Computed values

We ran PBEsol on Au3InAl (P21/m) and found that its Debye temperature from elastic wave velocities is 155.5 K.

We ran MACE-MPA-0 (machine-learned potential) on AlBaOSr₂ (P4/mmm) and found that its Debye temperature from elastic wave velocities is 274.9 K.

We ran PBEsol on Mg₂SSe (Fmm2) and found that its Debye temperature from elastic wave velocities is 210.7 K.

We ran PET-OMat-S (machine-learned potential) on Fe₄GaV₂W (Pmmm) and found that its Debye temperature from elastic wave velocities is 367.0 K.